[r2SCAN+rVV10] RuO2(100) (P42/mnm)/AlTi4N3(0001) (P63/mmc): work of separation per unit area = 5.96 J/m², minimum distance across the interface d_min = 1.90 Å, interfacial contact potential = 0.91 eV
[r2SCAN+rVV10] α-cristobalite-type SiO2(001) covered by Cu(001): interfacial distance = 0.92 Å
[HSE06+SOC] junction between Al0.125In0.875As and InP0.3125As0.6875 on a (001) InP substrate: conduction band offset ΔEc (positive if lower in Al0.125In0.875As) = -0.029 eV, valence band offset ΔEv (positive if lower in InP0.3125As0.6875) = 0.060 eV, calculated band gap Eg of Al0.125In0.875As = 0.600 eV, calculated band gap Eg of InP0.3125As0.6875 = 0.631 eV
[r2SCAN meta-GGA] GaAs(110) contacted by YRh5: interface energy = -0.53 J/m²